- Bi1 Co1 La1 Sn2 (P4/mmm): r2SCAN+rVV10 reflectance (450 nm) 58 %, reflectance (550 nm) 61 %, reflectance (633 nm) 59 %, reflectance (650 nm) 58 %
- Co1 Pd8 (I4/mmm): DFT (r2SCAN) reflectance (450 nm) 67 %, reflectance (550 nm) 70 %, reflectance (633 nm) 72 %, reflectance (650 nm) 72 %
- Bi1 Mn1 Se2 (R-3m): r2SCAN+rVV10 reflectance (450 nm) 46 %, reflectance (550 nm) 45 %, reflectance (633 nm) 45 %, reflectance (650 nm) 46 %
- Zr2CuAl4 (Cmcm): DFT (r2SCAN) reflectance (450 nm) 49 %, reflectance (550 nm) 53 %, reflectance (633 nm) 50 %, reflectance (650 nm) 50 %